{"formula": "Ni₂PI", "sg": "Cm", "case": "+3.6% biaxial strain in the (001) plane, other dimensions held", "xc": "DFT (PBE)", "mean distance to the nearest neighbour [Å]": 2.370, "shortest distance from I to its first shell of neighbours [Å]": 2.564, "longest distance from I to its first shell of neighbours [Å]": 2.564}
{"formula": "TaWSi4", "sg": "C2/m", "case": "+3% uniaxial strain along [100], other dimensions held", "xc": "DFT (PBE)", "mean distance to the nearest neighbour [Å]": 2.656, "shortest distance from Si to its first shell of neighbours [Å]": 2.644, "longest distance from Si to its first shell of neighbours [Å]": 2.752}
{"formula": "AgCd₂CCl", "sg": "P4/mmm", "case": "+0.75% shear strain between [100] and [001]", "xc": "r2SCAN meta-GGA", "mean distance to the nearest neighbour [Å]": 2.432, "shortest distance from Ag to its first shell of neighbours [Å]": 2.218, "longest distance from Ag to its first shell of neighbours [Å]": 2.218}
{"formula": "Ta₂WMo₂", "sg": "I4mm", "case": "+1.5% biaxial strain in the (001) plane, other dimensions held", "xc": "DFT (PBEsol)", "mean distance to the nearest neighbour [Å]": 2.758, "shortest distance from W to its first shell of neighbours [Å]": 2.731, "longest distance from W to its first shell of neighbours [Å]": 3.247}
{"formula": "Sr₂TiVO₆", "sg": "P4/mmm", "case": "+2.25% shear strain between [100] and [001]", "xc": "r2SCAN meta-GGA", "mean distance to the nearest neighbour [Å]": 2.089, "shortest distance from Sr to its first shell of neighbours [Å]": 2.708, "longest distance from Sr to its first shell of neighbours [Å]": 2.783}
{"formula": "MnFeNi₆", "sg": "Fm3̄m", "case": "-2.25% biaxial strain in the (001) plane, other dimensions held", "xc": "DFT (PBEsol)", "mean distance to the nearest neighbour [Å]": 2.420, "shortest distance from Mn to its first shell of neighbours [Å]": 2.420, "longest distance from Mn to its first shell of neighbours [Å]": 2.448}
{"formula": "Sc₆InN₇", "sg": "Immm", "case": "-4.5% uniaxial strain along [010], other dimensions held", "xc": "DFT (PBE)", "mean distance to the nearest neighbour [Å]": 2.171, "shortest distance from In to its first shell of neighbours [Å]": 2.171, "longest distance from In to its first shell of neighbours [Å]": 2.354}
{"formula": "MnAlO3", "sg": "P-1", "case": "+2.4% biaxial strain in the (001) plane, other dimensions held", "xc": "DFT (PBE)", "mean distance to the nearest neighbour [Å]": 1.903, "shortest distance from Mn to its first shell of neighbours [Å]": 1.895, "longest distance from Mn to its first shell of neighbours [Å]": 2.268}
{"formula": "BiSbSeTe₂", "case": "sheet, +0.8% uniaxial strain in its plane, at right angles to a shortest lattice vector", "xc": "DFT (PBE)", "mean distance to the nearest neighbour [Å]": 3.038, "height between the outermost atoms [Å]": 7.171, "shortest distance from Bi to its first shell of neighbours [Å]": 3.058, "longest distance from Bi to its first shell of neighbours [Å]": 3.121, "transverse strain in the plane [%]": -0.178}
{"formula": "MnAs", "sg": "P6₃/mmc", "case": "on the lattice of MnSb", "xc": "DFT (PBE)", "mean distance to the nearest neighbour [Å]": 2.736, "mean distance from the As site to its 6 nearest neighbours [Å]": 2.736}
{"formula": "GaBNP", "sg": "P3m1", "case": "on the lattice of AlBNP", "xc": "DFT (PBE)", "mean distance to the nearest neighbour [Å]": 1.770, "mean distance from the Ga site to its 3 nearest neighbours [Å]": 1.963}
{"formula": "Zr₃Si₃N₈", "sg": "R3̄m", "case": "+1.5% uniaxial strain along [11-20], other dimensions held", "xc": "DFT (PBEsol)", "mean distance to the nearest neighbour [Å]": 1.975, "shortest distance from Zr to its first shell of neighbours [Å]": 2.019, "longest distance from Zr to its first shell of neighbours [Å]": 2.195}